Calculated properties

An In atom (neighbours O at 2.12, 2.18, 2.22, 2.36 and 2.41 Å; H at 2.16 Å; nearest metal Ga at 2.93 Å; 2.11 Å from the defect) at an O vacancy holding one H (charge 0; as H on metal; the missing O was bonded to 1 In, 1 Ga and 2 Zn; nearest metals Zn at 1.7 Å, In at 2.1 Å, Ga at 2.3 Å, Zn at 2.4 Å and In at 3.4 Å) in amorphous InGaZnO$_{4}$ quenched at 270 K/ps was studied in HSE06 on r²SCAN geometries (remark: a learned potential made the glass; it may ionize in a larger cell; this form is never the stable one in HSE06), where its net s spin on the atom (in its PAW sphere) equals 0.072 electrons, its net p spin on the atom (in its PAW sphere) equals 0.049 electrons and its net d spin on the atom (in its PAW sphere) equals 0.008 electrons.
A surface Rh atom (bonded to H and 9 Rh; level with the adsorbate-free surface's top heavy atom; one of 2 alike) beside reacted CH2 (split into CH (on Rh) and H (on Rh)) on Rh(111) (clean surface) (adsorbate coverage of 1.01 per nm²) was studied in r²SCAN+rVV10 (remark: other products may be lower), where its bond length Rh-H equals 1.85 Å, its shortest bond length Rh-Rh equals 2.62 Å and its longest bond length Rh-Rh equals 2.76 Å.
Within LC-ωPBE-D3(BJ)/SMD//B3LYP-D4, the reaction H$_{2}$O + Ge(SiH$_{3}$)(OSiH$_{3}$)$_{3}$ → Ge(OH)(OSiH$_{3}$)$_{3}$ + SiH$_{4}$ in aqueous solution (undissociated solutes at 1 mol L⁻¹ in pure water, no explicit solvent molecules) (remark: checked against only a few measurements) is found to have a Gibbs energy of reaction at 25 °C of -16.3 kJ/mol.
Within harmonic transition-state theory on r²SCAN+rVV10//rev-vdW-DF2, the reaction IrO3* → IrO2* + O* on Ir(211) (remark: the same calculation in rev-vdW-DF2 missed its lab check on barriers) is found to have a log10 of the forward rate constant in s⁻¹ (200 °C) of 8.3, a log10 of the forward rate constant in s⁻¹ (300 °C) of 9.1, a log10 of the forward rate constant in s⁻¹ (400 °C) of 9.7 and a log10 of the backward rate constant in s⁻¹ (300 °C, per site at unit coverages) of -3.5.
Within r²SCAN+rVV10, an Os(0001) substrate with a pseudomorphic Co coating (1 ML film) is found to have a work function of 4.52 eV, a shortest distance from the first layer to substrate Os of 2.53 Å, a Bader charge per atom of the first layer of 0.11 e, a magnitude of the top layer's Hirshfeld spin moment per atom of 1.91 μB and a top layer's d-band centre relative to the Fermi level of -1.65 eV.
Within r²SCAN+rVV10, an inhibitor layer of butylphosphonic acid (bound by BuPO3H2 → PC4H10O3* + ½ H2) on clean (100) surface of TiN (simulation cell cross-section 1.78 nm²) (remark: this method missed its lab check on layers' densities and losses; its electronic state is in doubt) is found to have a saturation coverage (until sites run out or further molecules gain over 2.0 eV less than the first) of 5.6 molecules per nm².
Within r²SCAN-D4/SMD//B3LYP-D4, the solution-phase process H$_{2}$O$_{2}$ + [Al(OH)$_{3}$(NH$_{2}$)]⁻ → NH$_{3}$ + [Al(OH)$_{3}$(OOH)]⁻ (solvent: water) (undissociated solutes at 1 mol L⁻¹ in pure water, no explicit solvent molecules) (remark: checked against only a few measurements) is found to have a Gibbs energy of reaction at 25 °C of -73.4 kJ/mol.
the gas-phase reaction AsH2Cl → AsH + HCl was studied in CCSD(T)//PBE0-D3(BJ) (remark: not checked against measurements; the products need a change of spin), where its activation enthalpy at 298 K (one step) equals 231.2 kJ/mol.
A surface Ni atom (bonded to 4 Si, and to In of the adsorbate; 0.1 Å below the adsorbate-free surface's top heavy atom; one of 2 alike) beside reacted InMe3 (split into CH3In (on Ni and Si) and 2 × CH3 (on Si)) on clean (010) face of orthorhombic NiSi (Pnma, shortest axis b) (adsorbate coverage of 0.89 per nm²) was studied in r²SCAN ΔSCF on r²SCAN+rVV10 geometries (remark: its lab check passed, but had no case like this; the thin slab distorts; the surface is metastable, as it has a lower form; other products may be lower), where its core-level Ni 2p3/2 binding-energy shift (relative to the substrate's own line) equals -0.84 eV, its initial-state part of the Ni 2p3/2 shift (relative to the substrate's own line) equals -0.83 eV and its final-state (screening) part of the Ni 2p3/2 shift (relative to the substrate's own line) equals -0.01 eV.
Within ωB97X-D3(BJ), the gas-phase protolysis Ni(acac)2 + N2H4 → Ni(NH2NH)(acac) + Hacac (Hacac: acetylacetone (enol), acac: acetylacetonate) (remark: a ground state's spin is unsure; spin-contaminated) is found to have a transition-state entropy at 298 K and 1 bar (relative to the separated reactants, singlet path, step 1 of 2) of -185.3 J/(mol K) and a zero-point contribution to the transition-state enthalpy (relative to the separated reactants, singlet path, step 1 of 2) of 5.0 kJ/mol.
Within transition-state theory on rev-vdW-DF2//r²SCAN+rVV10 (no better than guessing on published processes), the initial uptake of tetrakis(dimethylamido)titanium after the inhibitor acetylacetone (enol) (100 Pa; a full layer wherever it stays) on pristine Ru(0001) compared to a-SiO$_{2}$ with a surface OH density of 4.1 per nm² (p$_{precursor}$ = 10 Pa) (remark: this method missed its lab check on sticking probabilities; first steps on ideal surfaces, not a film's selectivity; one patch of a glass that a learned potential made; the slab has a lower form; this approach missed its lab check on selectivity; uptake on SiO2 may be too high) is found to have a log10 of the uptake rate on Ru(0001) over that on SiO2 (150 °C) of -8.1, a log10 of the uptake rate on Ru(0001) over that on SiO2 (250 °C) of -8.2 and a log10 of the uptake rate on Ru(0001) over that on SiO2 (350 °C) of -7.1.
The reaction [S]* + MoCp2H2 → H* + [S]MoH(C5H5)2* (MoCp2H2 = bis(cyclopentadienyl)dihydridomolybdenum) at a full inhibitor layer of butanethiol (bound by BuSH → C4H9* + S* + ½ H2; 2.7 per nm²) on bare W(110) (1.48 nm² cell) was studied in optB88-vdW//r²SCAN+rVV10 (remark: not checked against measurements), where its reaction energy (from the separated reactants to the adsorbed products) equals 0.00 eV and its reaction energy (from the separated reactants to the separated products) equals 2.82 eV.
Within harmonic transition-state theory on rev-vdW-DF2, the Ru(0001) surface reaction step Zn(C₂H₅)₂Cl(s) + RuCl₃(s) → Ru(C₂H₅)Cl₃(s) + Zn(C₂H₅)Cl(s), with (s) denoting an adsorbed surface species (remark: this method missed its lab check on barriers; only an estimate, as no saddle converged; a reactant or product has no intact minimum) is found to have a log10 of the forward rate constant in s⁻¹ (200 °C, per site at unit coverages) of 11.0, a log10 of the forward rate constant in s⁻¹ (300 °C, per site at unit coverages) of 11.3 and a log10 of the forward rate constant in s⁻¹ (400 °C, per site at unit coverages) of 11.4.
the reaction O2* → 2 O* on Al/Rh-terminated RhAl(110) was studied in optB88-vdW//rev-vdW-DF2 (remark: not checked against measurements), where its reaction energy (each species adsorbed separately) equals -4.57 eV.
Within rev-vdW-DF2//r²SCAN+rVV10, the reaction O-H* + RuCpEt(CO)2 → O-RuEt(CO)2* + CpH (RuCpEt(CO)2 = dicarbonyl(cyclopentadienyl)(ethyl)ruthenium) on OH- and NH-terminated β-Si$_{3}$N$_{4}$(0001) (6.0 OH/nm², 6.0 NH/nm²) (simulation cell cross-section 1.50 nm²) (remark: not checked against measurements; the slab has a lower form) is found to have a reaction energy (from the separated reactants to the adsorbed products) of 0.42 eV, a reaction energy (from the separated reactants to the separated products) of 1.27 eV and a desorption energy of the gaseous product of 0.85 eV.
the SiH$_{2}$I$_{2}$ adsorbate on the Co/Si-terminated CoSi(100) facet was studied in rev-vdW-DF2 (remark: this method missed its lab check; an adsorbate has partly split; some starts fell apart, so it may be short-lived), where its adsorption energy (negative if bound) equals -2.50 eV and its formation energy (against HI(g), SiH4(g) and H2(g)) equals -3.83 eV.
Within r²SCAN-D4//ωB97X-D3(BJ), the gas-phase dissociative electron attachment e⁻ + Hf(NH2)(NMe2)3 → Hf(NH2)(NMe2)2 + NMe2⁻ (remark: not checked against measurements) is found to have a thermochemical threshold energy at 0 K of 3.40 eV.
Within LAK on r²SCAN geometries, an O atom (neighbours Zn at 1.94 Å (which has 4 O), Zn at 1.97 Å (4 O), In at 2.29 Å (5 O), In at 2.47 Å (6 O); 1.57 Å from the defect) at an O vacancy holding one H (charge -1; as H on metal; the missing O was bonded to 2 In and 2 Zn; nearest metals Zn at 1.8 Å, In at 2.0 Å, In at 2.3 Å, Zn at 2.4 Å and Zn at 3.3 Å) in amorphous In-Zn-O with In:Zn = 1:3 (remark: such values missed their lab check; a learned potential made the glass; it may ionize in a larger cell; metals trap two of the electrons, and in HSE06 such forms are almost never as stable as charge +1) is found to have a quadrupole coupling C_Q of ¹⁷O of 1.65 MHz and a field-gradient asymmetry η of 0.74.
One Xe atom in Si$_{36}$N$_{22}$C$_{28}$H$_{54}$ model of a-SiCN:H at 39 at% H (lowest-energy site in one cell, centered 2.79 Å from the nearest atom of the pristine glass, shortest contact Xe–H 2.84 Å) was studied in PBE0-D3(BJ) on r²SCAN+rVV10 geometries (remark: not checked against measurements; the glass is a bond-switching model), where its solution energy (from the free gas, negative if bound) equals -0.43 eV.
a threefold-coordinated Si atom (O_3≡Si•) near the interface of SiO$_{2}$ on Si(001) (model 2) (2.6 Å into the amorphous SiO2 from interface 1, total charge 0, reaction: among the atoms of Si• + HCl, a step that breaks H-Cl and Si-H and forms Si-H and Si-Cl) was studied in DFT (r2SCAN) (remark: one path at one site in one model; a more direct path may be much lower; not checked against measurements), where its forward barrier equals 1.22 eV and its reverse barrier equals 0.71 eV.
Within ωB97X-D3(BJ), gaseous AlHBr2⁻ (doublet, anion of: dibromohydridoaluminium) is found to have a Al-H distance of 1.614 Å, a Al-Br distance (center to ligand) of 2.382 Å, a Br-Al-Br angle of 107 degrees and a Br-Al-H angle of 107 degrees.
Within hybrid DFT (HSE06), a defect pair of the oxygen vacancy and a hydrogen interstitial in sinoite (disilicon dinitride oxide) (charge -2, spin 1/2, about C1 symmetry, nucleus: Si with 1 O at 1.65 Å and 3 N at 1.69 to 1.76 Å, 3.4 Å from the atom with the most spin) (remark: the isotropic part lacks core polarization) is found to have a principal ²⁹Si hyperfine value (smallest in size) of -38.7 MHz, a principal ²⁹Si hyperfine value (middle in size) of -38.8 MHz and a principal ²⁹Si hyperfine value (largest in size) of -42.8 MHz.
SiClI$_{3}$* → SiClI$_{2}$* + I* on the Si-terminated NbSi$_{2}$(10-12) surface was studied in RPBE//rev-vdW-DF2 (remark: the surface itself rearranges), where its energy of the transition state relative to the gas-phase reactant equals 0.50 eV.
Within PBE0-D3(BJ)//ωB97X-D3(BJ), the gas-phase dissociative ionization e⁻ + MnCp(NH2) → MnCp + NH2⁺ + 2 e⁻ (remark: not checked against measurements) is found to have a thermochemical threshold energy at 0 K of 14.27 eV.
an isolated Si⁰–K⁰ atom pair (lowest-energy state found, with respect to the isolated atoms) was studied in scalar-relativistic Hartree-Fock (remark: not checked against measurements), where its interaction energy (1.6 Å apart) equals 10.20 eV, its interaction energy (1.8 Å apart) equals 5.922 eV, its interaction energy (2 Å apart) equals 3.552 eV, its interaction energy (2.2 Å apart) equals 1.503 eV, its interaction energy (2.4 Å apart) equals 0.201 eV and its interaction energy (2.6 Å apart) equals -0.549 eV.
Within ωB97X-D3(BJ), the transition state of the gas-phase protolysis Cu(acac)2 + HCl → Cu(acac)Cl + Hacac (doublet path; Hacac: acetylacetone (enol), acac: acetylacetonate) is found to have a Cu-O distance (breaking bond) of 2.02 Å, a Cu-O Mayer bond order (breaking bond) of 0.62, a H-Cl distance (breaking bond) of 1.99 Å, a H-Cl Mayer bond order (breaking bond) of 0.23, a Cu-Cl distance (forming bond) of 2.43 Å and a Cu-Cl Mayer bond order (forming bond) of 0.50.
Within PBEsol on r²SCAN geometries, a recoiling S atom in WS2 (2H polytype, bonded to 3 W, 150-atom cell at 0 K, at r2SCAN+rVV10's lattice, kicked about 3° off the line of one of its bonds, away from that neighbour, 98° from pointing at a bonded neighbour, 133° from the c axis, on a line that passes 0.3 Å from the S atom 4.8 Å ahead, one trajectory after a recoil of 9.95 eV) (remark: not checked against measurements) is found to have a potential energy over the perfect crystal's (at the trajectory's highest frame) of 8.48 eV.
Within r²SCAN with HSE06 band edges + a hydrogenic model with r²SCAN's band mass, aluminum on the magnesium site in MgO (magnesium oxide) (remark: the host's gap may be too narrow; this method missed its lab check) is found to have a transition level above valence band (+1/0) of 6.49 eV and a transition level below conduction band (+1/0) of 0.05 eV.
The reaction O-H* + Ru(PhEt)(Et-chd) → O-Ru(PhEt)(Et-chd·H)* (Ru(PhEt)(Et-chd) = (1-ethyl-1,4-cyclohexadiene)(ethylbenzene)ruthenium) at a full inhibitor layer of (dimethylamino)trimethylsilane (bound by SiMe3(NMe2) + H* → SiC3H9* + C2H7N; 0.7 per nm²) on methyl-functionalized amorphous SiO$_{2}$ (model of SiOCH) with 2.8 Si-CH$_{3}$/nm² and 1.4 OH/nm² (1.45 nm² supercell, gas pressure 10 Pa) was studied in transition-state theory on optB88-vdW//r²SCAN+rVV10 (remark: not checked against measurements; a spectator ligand has slipped on or left its metal; crowded by its periodic images; one patch of a glass that a learned potential made; the product can fall back, so it assumes a further step that takes 1 s; the slab may have a lower form; with estimated vibrations), where its log10 of the net rate per site in s⁻¹, ignoring competing reactions (150 °C) equals -14.2, its log10 of the net rate per site in s⁻¹, ignoring competing reactions (250 °C) equals -12.9 and its log10 of the net rate per site in s⁻¹, ignoring competing reactions (350 °C) equals -13.4.
Within PBEsol on r²SCAN geometries, Au on Ti's site in Ti5Si3 in P63/mcm (the lowest of the inequivalent sites) (remark: not checked against measurements) is found to have a solution energy (against bulk Au and bulk Ti) of 1.22 eV.
Within hybrid DFT (HSE06), tin on the sulfur site in 3R-molybdenum disulphide in R3m, No. 160 (Wyckoff 3a site, 3-fold coordinated by Mo, mean neighbour distance 2.40 Å) is found to have a transition level above valence band (0/-1) of 0.50 eV, a transition level below conduction band (0/-1) of 0.84 eV, a transition level above valence band (-1/-2) of 0.85 eV and a transition level below conduction band (-1/-2) of 0.49 eV.
Within rev-vdW-DF2, B2 adspecies on the Si-terminated (011) surface of PtSi (cell axes b < a < c) (remark: this method missed its lab check) is found to have a formation energy (against BH3(g) and H2(g)) of 0.04 eV.